At the PET-OMAD-S (machine-learned potential) level, Rh$_4$Ag$_5$ (space group I4/mmm) shows a Hill shear modulus of 47.31 GPa, a VRH Young's modulus of 129.1 GPa, a single-crystal elastic constant C11 of 259.3 GPa, a single-crystal elastic constant C12 of 93.25 GPa, a single-crystal elastic constant C13 of 132.9 GPa and a single-crystal elastic constant C33 of 192.8 GPa.

At the HSE level, Ag$_2$In$_2$Se$_3$S (space group Pc) shows a formation energy of -0.55 eV atom⁻¹.

At the PBEsol+DMFT level, a neutral Bi interstitial in BaLaFeBiO6 (space group Cm) (30-atom cell) shows a long-time d-shell moment in the paramagnet (maximum over sites) of 4.372 μB and a max. instantaneous d moment of 4.445 μB.

According to r²SCAN, Zr2GaSb3 (space group P-4m2) has an a of 3.929 Å and a c-axis lattice parameter of 8.781 Å.

At the LDA (VWN) level, a 2D sheet of Sn$_2$SSe$_3$ (space group Pmn2$_1$) (2 layers) shows a calculated band-gap energy of 0.64 eV.

At the LDA level, the (001) surface plane of Ni$_2$GeSi (space group P2$_1$/m) (5.7 Å film) shows a work function φ of 4.31 eV.

At the SevenNet-0 (machine-learned potential) level, the (100) surface plane of Ti$_2$Ag$_3$ (space group P4/nmm) (8.3 Å film) shows a surface energy γ of 1.27 J/m2.

At the GGA-PBEsol level, the (100) surface of Sc5Co (space group C2/m) (10.1 Å film) shows a surface energy γ of 1.17 J/m2.

At the LDA level, the (0001) surface plane of Ca$_4$Ag$_2$Ga (space group R$\bar{3}$m) (8.3 Å film) shows a N(E) within ~0.2 eV of E$_F$ of 0.717 states/eV per atom.

At the vdW-DF3-opt2 level, an Au-on-Ge substitution (site 1 of 3) in IrGe$_4$ (space group P3$_1$21) (1 in 24) shows a N(E) within ~0.4 eV of E$_F$ of 0.301 states/eV per atom.

At the vdW-DF-cx level, a Sn-on-P substitution (site 3 of 3) in Ga$_6$Al$_2$N$_5$P$_3$ (space group Cm) (1 in 6) (remark: doubtful: it includes the strain energy of another functional's geometry) shows a substitutional energy of 3.06 eV.

At the GGA-PBEsol level, the (100) surface plane of Ba$_2$Cu$_4$Zn$_5$ (space group C2/m) (10.2 Å film) shows a work function φ of 2.62 eV.

According to r²SCAN, neutral interstitial O in Sc$_6$Ag$_5$Cu (space group Immm) (24-atom cell, from the pure elements) has a defect formation enthalpy ΔH$_f$ of -4.78 eV.

According to BLYP, TiMoN (space group P4/nmm) has a N(E) within ~0.4 eV of E$_F$ of 0.568 states/eV per atom.

At the r2SCAN+rVV10 level, Ag$_3$Bi$_3$ZrS$_8$ (space group R$\bar{3}$m) shows a harmonic average of the effective mass of holes over crystal directions of 0.251 m0.

At the HSE level, neutral Ni on the vanadium site in NiV$_2$F$_{12}$ (space group P$\bar{1}$) (45-atom cell) shows a calculated widest band gap in the vicinity of the Fermi level of 1.223 eV, a calculated energy gap between occupied and unoccupied states of 0.327 eV, a total magnetic moment per cell of 7 μB and a maximum local spin moment of 2.323 μB.

At the r²SCAN level, a neutral In vacancy (8-fold site) in Au$_4$In$_2$Sb (space group P2$_1$/m) (28-atom cell) shows a N(E) within ~0.4 eV of E$_F$ of 0.367 states/eV per atom.

At the LDA level, a 2D sheet of Sc$_2$S$_3$ (scandium(III) sulfide) (space group P$\bar{3}$m1) (1 layer) shows a harmonic average of the effective mass of holes over crystal directions of 0.330 m0.

According to GGA-PBEsol, a neutral Al vacancy in NbAlC (space group P4/nmm) (48-atom cell) has a N(E) within ~0.4 eV of E$_F$ of 0.427 states/eV per atom.

At the HSE level, a neutral Sb-on-P antisite in In2Ga2PSb3 (space group Amm2) (32-atom cell) shows a calculated energy gap between occupied and unoccupied states of 0.039 eV.

According to HISS, the (110) surface plane of Y$_2$NiZn (space group P4/mmm) (7.2 Å film) has a calculated band-gap energy of 0.00 eV.

According to r²SCAN, the (100) surface plane of Au$_4$Ag$_5$ (space group I4/mmm) (8.6 Å film) (remark: doubtful) has a minimum distance between any two atoms of 2.810 Å.

According to vdW-DF-cx, the (010) surface of Pb4SnS3Se2 (space group Cm) (8.4 Å film) (remark: doubtful: it includes the strain energy of another functional's geometry) has a surface energy γ of 0.52 J/m2.

At the WC level, Rb$_8$Pt$_2$AsP$_3$ (space group Cm) shows a N(E) within ~0.4 eV of E$_F$ of 0.703 states/eV per atom.